Simulation summary

monoclinic Au$_2$Ga$_4$In [C2/m] by GGA-PBEsol -> average Au-site bond length (10 nearest neighbors) 2.899 Å